| formula | symmetry | case | theory | remark | net magnetic moment [μB per atom] |
|---|---|---|---|---|---|
| orthorhombic RuNi5 | Amm2, orthorhombic | +1.2% biaxial strain in the (010) plane | DFT (r2SCAN) | - | 0.79 |
| tetragonal V2Mn4GeSi | P4/mmm, tetragonal | P4/mmm order with 67% unlike pairs | DFT (r2SCAN) | doubtful | 0.25 |
| monoclinic MnNi6 | C2/m, monoclinic | on the lattice of MnFe6 | HISS | - | 1.22 |
| orthorhombic MnFe | Cmmm, orthorhombic | +2.4% biaxial strain in the (010) plane | HSE12s | doubtful: the run may have ended in a false, metastable or unconverged electronic or spin state | 3.01 |